DFT results

We ran RPBE on diffusion of the interstitial H along the Σ7 (321)[-111] symmetric tilt grain boundary in CsCl-type RuAl (remark: not checked against measurements) and found that its segregation energy relative to the same defect in bulk RuAl (negative = favourable) is -0.40 eV.
When diffusion of the interstitial O along the coincidence interface of RuAl(110) with Ti-terminated TiN(111) (lattices matched 13:21 by surface cells, in-plane rotation 11.3°, TiN lattice strained to fit by 1.7% and -1.2%) is calculated with RPBE (remark: the same calculation in r2SCAN missed its lab check; an idealized interface), the segregation energy relative to the same defect in bulk RuAl (negative = favourable) is -2.27 eV.